Computed values

crystal, method, remark, Cahill-Pohl minimum thermal conductivity at 300 K [W/(m K)], high-temperature k_min from the Cahill model [W/(m K)], longitudinal acoustic velocity [km/s], transverse acoustic velocity [km/s]
amorphous Si53Al47 oxynitride with 50% N, r²SCAN+rVV10, a learned potential made the glass, 1.5, 2.0, 8.59, 4.85